Task: estimate the DFT-PBEsol result for interstitial B at the coincidence interface of tetragonal MoSi2(110) with Ru(0001) (one solute atom per 1.24 nm², matched at 7:19 surface cells, rotated by 4.2°, Ru strained by 1.6% and 1.3%) (remark: the same calculation in r2SCAN missed its lab check; an idealized interface, with no sites tried inside the Ru; the conductor would break within itself first).
Answer: Rice-Wang change in work of separation per solute atom, solute on the MoSi2 fracture surface (negative if embrittling) 0.35 eV